Computed values

Compound  Symmetry  Case  Method  Remark  top zone-centre optical mode [cm^-1]
HfRuCuSi2  I-4m2  +2.25% biaxial strain in the (001) plane  MACE-MPA-0 (machine-learned potential)  without LO-TO splitting  463
KAlSiO4  I-4  -  DFT-r2SCAN  without LO-TO splitting  1030